Computed values

| compound | space group | case | method | remark | result |
|---|---|---|---|---|---|
| 4H-SiC | P63mc, #186 | Mo-on-Si substitution, 4H polytype, charge 0, spin 1, on the quasi-cubic site of Si, about C3v symmetry, nucleus: Mo with 4 C at 2.02 to 2.07 Å, part of the defect and with the most spin | HSE | - | ∫(ρ↑ − ρ↓) dV over the atom's Voronoi cell 1.571 electrons; l = 0 projected spin population in the atom's PAW sphere 0.009 electrons; p-orbital spin population in the atom's PAW sphere -0.007 electrons; d contribution to the site's PAW-sphere spin magnetisation 1.365 electrons |
| beta-Si3N4 | - | Sc-on-Si substitution, charge 0, spin 1/2, about Cs symmetry, nucleus: Si with 4 N at 1.71 to 1.74 Å, 1.74 Å from the atom with the most spin, the higher in isotropic coupling's size of 2 such | HSE | - | ∫(ρ↑ − ρ↓) dV over the atom's Voronoi cell 0.000 electrons; l = 0 projected spin population in the atom's PAW sphere -0.003 electrons; p-orbital spin population in the atom's PAW sphere -0.007 electrons; d contribution to the site's PAW-sphere spin magnetisation 0.005 electrons |
| diamond cubic Si | - | pair made of a substitutional Au dopant and a substitutional Se dopant, charge 0, spin 1/2, about Cs symmetry, nucleus: Au with 3 Si at 2.35 to 2.37 Å and 1 Se at 2.76 Å, part of the defect and with the most spin | PBEsol on HSE06 geometries | not a gapped ground state in this method; sensitive to the k-mesh | ∫(ρ↑ − ρ↓) dV over the atom's Voronoi cell 0.146 electrons |
| monoclinic ZrO2 | P21/c | Rh on Zr's site, charge 0, spin 1/2, about C1 symmetry, nucleus: Zr with 7 O at 2.06 to 2.28 Å, 3.41 Å from the atom with the most spin | DD-PBE0 on HSE06 geometries | - | ∫(ρ↑ − ρ↓) dV over the atom's Voronoi cell 0.001 electrons |